GGA-PBEsol predicts that In2AlSb3 in Imm2 (lattice fixed to that of Ga2AlSb3) has an orientationally averaged effective hole mass (harmonic average) of 0.126 m0.
GGA-PBEsol predicts that Lu4Ti3O12 in R-3 has an orientationally averaged effective hole mass (harmonic average) of 0.902 m0.
LAK predicts that NaLaHfPbO6 in F-43m (remark: doubtful) has an orientationally averaged effective hole mass (harmonic average) of 1.498 m0.
PBE+U gives Ti2N2O in I4/mmm (remark: doubtful) an orientationally averaged effective hole mass (harmonic average) of 0.537 m0.
PBE+D3 predicts that orthorhombic SrSnO3 in Pnma has an orientationally averaged effective hole mass (harmonic average) of 2.027 m0.
DFT-LDA predicts that γ-Zn3P2O8 (+2% axial strain in the [010] direction) has an orientationally averaged effective hole mass (harmonic average) of 2.232 m0.
GGA-PBE gives Li2NbBiO6 in R3 an orientationally averaged effective hole mass (harmonic average) of 2.198 m0, an isotropic shear modulus μ (Hill approximation) of 19.83 GPa, a VRH-averaged elastic modulus E of 53.85 GPa, an elastic stiffness coefficient c11 of 151.9 GPa and an elastic stiffness coefficient c12 of 78.72 GPa.
GGA-PBEsol predicts that SrPbHf2O6 in P4/mmm (remark: doubtful) has an orientationally averaged effective hole mass (harmonic average) of 1.475 m0.
DFT-LDA predicts that ordered Mg0.125Cd0.5Zn0.375O in Pm has an orientationally averaged effective hole mass (harmonic average) of 0.266 m0.
GGA-PBE predicts that HfZrTiSiO8 in I-4m2 (+2% biaxial strain in (110), no Poisson relaxation) has an orientationally averaged effective hole mass (harmonic average) of 4.129 m0, an energy difference ΔE with respect to the unstrained lattice of 12.53 meV atom⁻¹ and a ⟨σ_∥⟩ (tension positive) of 8.607 GPa.
GLLB-SC gives a sheet of PbO an orientationally averaged effective hole mass (harmonic average) of 1.691 m0.
GGA-PBE predicts that GeSi5C5Sn in R3 (under biaxial strain of +2% in the (0001) plane) (remark: doubtful) has an orientationally averaged effective hole mass (harmonic average) of 2.550 m0.